DFT results

r²SCAN predicts that cubic perovskite BaNbO3(100) has a surface energy per unit area of 1.27 J/m².
In the lab, Ge0.5Si0.5 (alloy, amorphous) shows an optical gap of 1.45 eV (film, hydrogenated a-Si,Ge:H, about 50 at.% Ge, glow discharge, Tauc plot). r2SCANh gives zinc blende Ge0.5Si0.5 a computed direct gap Eg^dir of 2.70 eV, a computed Eg^SOC of 1.12 eV, a density of 3.95 g cm⁻³ and an E_compound − E_competing phases of 11 meV/atom.